Computed values

With r²SCAN on r²SCAN+rVV10 geometries, we obtain for a surface O atom (bonded to 2 La, and to Hf of the adsorbate; 1.1 Å above the adsorbate-free surface's top heavy atom) beside the adsorbed product of the step Hf(NMe2)4 → Hf(NMe2)3* + NMe2* on La2O3(0001) (hexagonal phase, clean surface) (surface coverage 0.83 nm⁻²) (remark: the product may have lower forms; a little less sure, as it converged slowly) a Bader charge of O (with the core hole, counting its charge) of -0.80 e.
With rev-vdW-DF2 with spin-orbit coupling, we obtain for few-layer MoSe2 (N = 4) with AbA BaB AbA BaB stacking order (anion positions in capital letters, lowest atomic plane first) (remark: not checked against measurements) a share of the conduction band minimum on layer 1 from the bottom of 14 %, a share of the conduction band minimum on layer 2 from the bottom of 36 %, a share of the conduction band minimum on layer 3 from the bottom of 36 % and a share of the conduction band minimum on layer 4 from the bottom of 14 %.
With ωB97M-V/SMD//B3LYP-D4 with 12 explicit outer waters, we obtain for the acid ionization C5H10NO4⁺(aq) ⇌ H⁺(aq) + C5H9NO4(aq) (ligand, in any protonation state: L-glutamate) (remark: the method's mean absolute error on like measurements is 1.1 log units) a pKa at 25 °C of 1.6 and a standard Gibbs energy of reaction at 25 °C of 8.9 kJ/mol.
With r²SCAN with HSE06 band edges, we obtain for substitutional Be on the Ga site in β-gallium(III) oxide (C2/m) (Wyckoff position 4i, 4-fold coordinated by O, average bond length 1.85 Å) (remark: a further charge may be stable; this method missed its lab check) a highest stable charge of 1 e and a lowest stable charge of -1 e.